Calculated properties

Calculations on NbTiP2 [P-3m1, #164] with r2SCAN yield a C_abs/V of a small sphere in water (400–700 nm) of 14 μm²/μm³ and a C_abs/V of a small sphere in water (700–1350 nm) of 5.3 μm²/μm³.
Calculations on GaNi3La [Imma, #74] with r2SCAN yield a C_abs/V of a small sphere in water (400–700 nm) of 19 μm²/μm³ and a C_abs/V of a small sphere in water (700–1350 nm) of 4.1 μm²/μm³.
With r2SCAN, we obtain for GaPtZr2 [P2_1/m, #11] a C_abs/V of a small sphere in water (400–700 nm) of 17 μm²/μm³ and a C_abs/V of a small sphere in water (700–1350 nm) of 5.7 μm²/μm³.
Calculations on Ir5In3 [Cmmm] with r2SCAN yield a C_abs/V of a small sphere in water (400–700 nm) of 15 μm²/μm³ and a C_abs/V of a small sphere in water (700–1350 nm) of 3.9 μm²/μm³.